Simulation summary

| formula | symmetry | case | theory | remark | calculated E_g^dir − E_g (optimally tuned hybrid) [eV] | tuned percentage of short-range HF exchange [%] | position variance ⟨r²⟩ − ⟨r⟩² of the tuning Wannier function [Å²] |
|---|---|---|---|---|---|---|---|
| Na1 O2 Tb1 | C2 | permittivity: PBEsol | an optimally tuned hybrid (PBE-based, from PBEsol's permittivity) | 4f levels left out | 0.05 | 27.6 | 1.11 |